rSCAN run on zirconium titanium indium nitride (ZrTiInN) [P-6m2] finished: calculated band gap = 0.00 eV
PET-OMat-S (machine-learned potential) run on ScPtZn intermetallic [Cmcm] finished: E_f = -0.94 eV per atom
DFT-LDA run on WMoS3Se [Cm], -3% biaxial strain in the (100) plane, other dimensions held finished: calculated band gap = 0.72 eV
rev-vdW-DF2 run on B2NAs [P-6m2], in the B2NP lattice finished: frequency of the lowest Γ-point optical mode (negative values denote imaginary frequencies) = -414.4 cm⁻¹
GGA-PBE run on Ni2AgCu3 intermetallic [Pm] finished: calculated band gap = 0.00 eV
GGA-PBE run on Nb4CN3 [Pm], -1.5% (100) biaxial strain finished: lattice parameter a = 5.406 Å, unit cell dimension b = 3.051 Å, c-axis lattice parameter = 5.957 Å, ρ = 7.423 g/cm3, nearest-neighbor distance averaged over all atoms = 2.054 Å, shortest C nearest-neighbour distance = 2.171 Å
HSE run on molybdenum selenide (MoSe2), two-dimensional structure, in-plane uniaxial ε = +1%, ⊥ shortest lattice translation finished: EA = 3.71 eV
SevenNet-l3i5 (machine-learned potential) run on potassium lead phosphide (K4PbP2) [R-3m] finished: c44 = 6.45 GPa, ν_VRH = 0.280, longitudinal wave speed cL in a polycrystal = 2.900 km/s, shear sound speed (polycrystalline) = 1.603 km/s, elastic-constant Debye temperature TD = 156.1 K
rev-vdW-DF2 run on SiWO5 [Pm] finished: volume per atom = 13.1 Å3/atom
GGA-PBE run on β-WSi2 finished: Voigt–Reuss–Hill shear modulus = 147.5 GPa, Young's modulus (Voigt–Reuss–Hill average) = 361.9 GPa, c11 = 422.5 GPa, c12 = 78.48 GPa, c13 = 144.0 GPa, c33 = 411.5 GPa; vs lab value: WSi2 (I4/mmm): shear modulus 204 GPa, Young's modulus 468 GPa
PET-OMAD-S (machine-learned potential) run on MgHgSe2 [P-4m2] finished: Voigt–Reuss–Hill shear modulus = 13.33 GPa, Young's modulus (Voigt–Reuss–Hill average) = 36.58 GPa, c11 = 71.33 GPa, c12 = 32.01 GPa, c13 = 42.34 GPa, c33 = 53.21 GPa
GFN1-xTB (tight binding) run on Al3PAs2 [Imm2] finished: volume per atom = 21.5 Å3/atom